Simulation summary

[HSE] B4AsP3 [#156]: calculated lowest direct bandgap = 3.39 eV, calculated SOC-corrected band gap = 1.55 eV
[r²SCAN] Ag2Al6AsP3S4 [#10]: modulus of elasticity in shear = 25 GPa, modulus of elasticity in tension = 67 GPa
[r²SCAN] CuP15 [P21/c], (021) surface (remark: perhaps lowered by a distortion): specific surface energy = 0.14 J/m²
[r²SCAN] Cs2SrSiO4 [Pca21]: E_form = -2.62 eV per atom
[r²SCAN] ZnAl3SnN5 [#82]: E_form = -0.95 eV per atom
[r²SCAN] Na3Ga3Te2O12 [#230]: bulk modulus B = 115 GPa
[r²SCAN] CuAg3Zn2 [#12], (100) facet: specific surface energy = 1.12 J/m²
[r²SCAN] Sc4As3Te [#65]: volume = 21.7 Å^3/atom
[r²SCAN] LiTb2Ni2 [#127]: modulus of elasticity in shear = 25 GPa, modulus of elasticity in tension = 66 GPa
[r2SCAN+rVV10] Ca3CdO4 [#123]: modulus of elasticity in shear = 77 GPa, modulus of elasticity in tension = 192 GPa
[the study of a defect (r2SCAN, against HSE06's band edges)] AgTeO3 [#11], nitrogen substituting for oxygen (N_{O}): formation energy of the defect with the Fermi level at mid-gap, under growth conditions that favour it = 4.08 eV
[r²SCAN] CuIr2O6 [#65]: bulk modulus B = 232 GPa
[HSE] MgZn5O6 [#36]: calculated electronic band gap = 2.84 eV
[r2SCAN+U, with faces that a learned potential relaxed and DFT didn't] LiCuO2 [#2]: E_f (5 nm NP, from slabs relaxed by MLIP, not DFT) = -1.164 eV per atom
[r²SCAN] Pt2FeAl [#139]: maximum atomic magnetic moment μ_max = 3.29 Bohr magnetons, μ_0M_s = 0.00 T, Fermi-level spin polarization magnitude = 0.00 %, energy by which FM order is favored over the best competing order = -60 meV per magnetic atom
[r²SCAN] TlAg2Zn2(AsO4)3 [C2/c]: E_form = -1.22 eV per atom
[r2SCAN+rVV10] HgBeTe2 [#112]: crystallographic density D_x = 6.92 g/cm³, E_compound − E_competing phases = 34 meV per atom, cohesive energy = 2.69 eV per atom
[r2SCAN+rVV10] CsCuPd3Se4 [P3m1], (01-12) surface (remark: may be polar): specific surface energy = 0.53 J/m²
[r²SCAN] LiNbO3-type ZnTiO3 [#161]: volume = 10.3 Å^3/atom
[r2SCAN+rVV10] VSbO3 [#62]: crystallographic density D_x = 6.32 g/cm³, E_compound − E_competing phases = 191 meV per atom, cohesive energy = 5.17 eV per atom
[r²SCAN] HfTaC2 [#166], (10-14) facet: work function φ = 3.46 eV
[optB86b-vdW] PbCdBr4 [#88]: crystallographic density D_x = 5.61 g/cm³, E_compound − E_competing phases = 45 meV per atom
[r²SCAN] Ti2Mo2Rh2C2N [#186]: calculated electronic band gap = 0.00 eV
[HSE] Cu2ZnSiSe4 [#113]: calculated lowest direct bandgap = 1.64 eV, calculated SOC-corrected band gap = 1.58 eV; vs experiment: Cu2ZnSiSe4 (wurtz-stannite, Pmn21): smallest direct gap 2.35 eV (300 K), band gap 2.2 eV (300 K, indirect)